| crystal | symmetry | functional | result |
|---|---|---|---|
| Cu2SnBr6 | P21/c | r2SCAN+rVV10 | shear modulus 7 GPa; Young's modulus 19 GPa |
| monoclinic Hg2Ge2Sb3P | C2 | r2SCAN+rVV10 | volume 29 Å³/atom |